Calculated properties

When In3Pt2 (C2/m) is calculated with HSEsol, the calculated bandgap is 0.00 eV.
We ran DFT-HSE06 on intermetallic TiNb6Ga (Amm2, No. 38) and found that its calculated bandgap is 0.00 eV.
We ran GW (G0W0@HSE06) on Hf1 O6 Si1 Sn2 (R3, No. 146) ((0001) plane strained biaxially by -3%, remaining dimensions unchanged) and found that its calculated bandgap is 3.08 eV.
When intermetallic Zr2VMo2 (R-3m, No. 166) is calculated with PBEsol+DMFT, the calculated bandgap is 0.00 eV.
When C2 N6 Si1 Y2 (C2/m, No. 12) is calculated with DFT-HSE06, the calculated bandgap is 3.61 eV.
When Lu3ScB8 (P6/mmm) is calculated with DFT-r2SCAN, the calculated bandgap is 0.00 eV.
We ran DFT-HSE06 on ordered Cd0.5Hg0.25Zn0.25Te (Pm, No. 6) and found that its calculated bandgap is 1.03 eV.
When ordered Mg0.5Cd0.25Hg0.25Te (P3m1, No. 156) (biaxially strained by -2% in the (0001) plane) is calculated with WC, the calculated bandgap is 0.65 eV.
When intermetallic HgNi (Pm-3m, No. 221) (biaxially strained by -1.5% in the (001) plane) is calculated with DFT-HSE06, the calculated bandgap is 0.00 eV.
We ran DFT-HSE06 on intermetallic HgPdAu6 (I4/mmm, No. 139) and found that its calculated bandgap is 0.00 eV.
We ran DFT-HSE06 on Sr4GeTeI2 (P2/m) (-3% uniaxial strain along [100]) and found that its calculated bandgap is 0.75 eV.
When Ge1 Li2 Ra1 Se4 (I-42m, No. 121) is calculated with B3PW91, the calculated bandgap is 2.83 eV.